DFT results

crystal & symmetry & functional & result \\
\hline
BHS & P2$_{1}$3, cubic & r²SCAN & cell volume per atom 11.0 Å3/atom \\
vacancy-ordered double perovskite Cs$_{2}$I$_{6}$Te & - & DD-RSH-CAM with spin-orbit coupling & calculated DD-RSH-CAM minimum direct gap minus fundamental gap 0.28 eV \\